When an In atom (bonded to 6 O at 2.05 to 2.38 Å) in amorphous indium gallium oxide with an atomic In:Ga ratio of 1:2 (defect-free quenched configuration #4) is calculated with HSE06 on r²SCAN geometries (remark: such values missed their lab check, which had only other elements; a learned potential made the glass), the ¹¹⁵In quadrupolar coupling constant C_Q is -216 MHz. When an In atom (bonded to 6 O; 3.89 Å from the defect) at an O vacancy holding one H (charge +1; as H on metal; the missing O was bonded to 2 In and 2 Ga; nearest metals Ga at 2.0 Å, In at 2.0 Å, In at 2.2 Å, Ga at 2.5 Å and Ga at 3.7 Å) in amorphous In-Ga oxide (In:Ga = 2:1) is calculated with r²SCAN (remark: such values missed their lab check, which had only other elements; a learned potential made the glass), the ¹¹⁵In quadrupolar coupling constant C_Q is -152 MHz and the asymmetry ηQ of the quadrupole coupling tensor is 0.56. When an In atom (bonded to 4 O at 2.00 to 2.17 Å) in amorphous indium gallium oxide with an atomic In:Ga ratio of 3:1 (defect-free quenched configuration #5) is calculated with r²SCAN (remark: such values missed their lab check, which had only other elements; a learned potential made the glass), the ¹¹⁵In quadrupolar coupling constant C_Q is -309 MHz and the asymmetry ηQ of the quadrupole coupling tensor is 0.58. When an In atom (bonded to 5 O; 2.65 Å from the defect) at interstitial H (charge -1; as a hydroxyl; nearest metals Ga at 2.3 Å, In at 2.5 Å, Ga at 2.5 Å, In at 2.6 Å and In at 2.9 Å) in amorphous indium gallium zinc oxide with an atomic ratio of In:Ga:Zn = 3:2:1 is calculated with LAK on r²SCAN geometries (remark: such values missed their lab check, which had only other elements; a learned potential made the glass; metals trap two of the electrons, and in HSE06 such forms are almost never as stable as charge +1; includes a lasting rearrangement of the glass), the ¹¹⁵In quadrupolar coupling constant C_Q is 159 MHz. When an In atom (bonded to 6 O at 2.03 to 2.35 Å) in amorphous indium zinc oxide with an atomic In:Zn ratio of 5:1 (defect-free quenched configuration #6) is calculated with r²SCAN (remark: such values missed their lab check, which had only other elements; a learned potential made the glass), the ¹¹⁵In quadrupolar coupling constant C_Q is -248 MHz and the asymmetry ηQ of the quadrupole coupling tensor is 0.36. When an In atom (bonded to 6 O at 2.16 to 2.41 Å) in amorphous In-Ga-Zn oxide (In:Ga:Zn = 4:1:1) (defect-free, quenched sample 5) is calculated with HSE06 on r²SCAN geometries (remark: such values missed their lab check, which had only other elements; a learned potential made the glass), the ¹¹⁵In quadrupolar coupling constant C_Q is 282 MHz. We ran HSE06 on r²SCAN geometries on an In atom (with a share of the trapped electrons; neighbours O at 2.28, 2.30, 2.30 and 2.45 Å; nearest metal Zn at 3.21 Å; 1.8 Å from the defect) at an O vacancy with one H 2.1 Å away (charge -1; as H on metal; the missing O was bonded to 3 In; the metals nearest to the vacant site are In at 1.8 Å, In at 2.1 Å, In at 2.5 Å, In at 3.7 Å and In at 3.7 Å) in amorphous indium gallium zinc oxide with an atomic ratio of In:Ga:Zn = 3:1:2 (remark: such values missed their lab check, which had only other elements; a learned potential made the glass; the structure isn't a minimum in HSE06; it may ionize in a larger cell; metals trap two of the electrons, and in HSE06 such forms are almost never as stable as charge +1) and found that its ¹¹⁵In quadrupolar coupling constant C_Q is -220 MHz and its asymmetry ηQ of the quadrupole coupling tensor is 0.77. When an In atom (bonded to 6 O at 2.10 to 2.40 Å) in amorphous indium gallium oxide with an atomic In:Ga ratio of 1:1 (defect-free quenched configuration #7) is calculated with r²SCAN (remark: such values missed their lab check, which had only other elements; a learned potential made the glass), the ¹¹⁵In quadrupolar coupling constant C_Q is -144 MHz and the asymmetry ηQ of the quadrupole coupling tensor is 0.44.